HSE06 gives Si substituting for Ga at the Pt(001)/GaN(0001) interface (1.42×10¹⁴ per cm²) (remark: a nearly equal site gives another shift; the reference site may not be converged; a lone dopant may differ; an idealized interface; the same calculation in r2SCAN failed its lab check on Si and Ge) an energy to transfer the dopant from the GaN interior to the interface of -1.47 eV.